DFT results

| crystal | case | method | remark | work function of the uncoated surface [eV] |
|---|---|---|---|---|
| bare Pt(111) | ordered monolayer of the sulfonic acid C6H6O3S (R-SO3H → RSO3* + ½ H2, R = phenyl), 4.28 molecules per nm², 2 per cell | rev-vdW-DF2 | not checked against measurements | 5.99 |
| bare Ta(110) substrate | ordered monolayer of the carboxylic acid C12H24O3 (R-COOH → RCOO* + ½ H2, R = 11-hydroxyundecyl), coverage 3.72 molecules nm⁻², 2 per surface cell | BEEF-vdW on rev-vdW-DF2 geometries | not checked against measurements | 5.01 |
| bare Al(111) substrate | ordered monolayer of the alcohol C4H10O (R-OH → RO* + ½ H2, R = butyl), coverage 4.84 molecules nm⁻², 1 per surface cell | BEEF-vdW on rev-vdW-DF2 geometries | not checked against measurements | 4.32 |
| bare Ru(0001) substrate | ordered monolayer of the sulfonic acid C10H5F17O3S (R-SO3H → RSO3* + ½ H2, R = 1H,1H,2H,2H-perfluorodecyl), coverage 2.27 molecules nm⁻², 1 per surface cell | optB88-vdW on rev-vdW-DF2 geometries | not checked against measurements; noisy by about 0.05 eV | 5.32 |